Task: estimate the rev-vdW-DF2 result for CH₃CH(CH₃)NC(CH)NCH(CH₃)CH₃/CoSi₂(110) with mixed Co/Si termination.
Answer: maximum C-C bond length within the adsorbate 1.52 Å and r_max(C–N), adsorbate-internal bonds 1.54 Å

Q: What does rev-vdW-DF2 give for Ru(CH3C(O)CHC(CH2)O)(acac)(CO)2 adsorbed on Al/Ru-terminated RuAl(110) (acac: acetylacetonate)?
A: The maximum C-C bond length within the adsorbate is 1.52 Å, the r_max(Ru–O), adsorbate-internal bonds is 2.19 Å, the r_max(C–O), adsorbate-internal bonds is 1.42 Å and the r_max(Ru–C), adsorbate-internal bonds is 2.00 Å.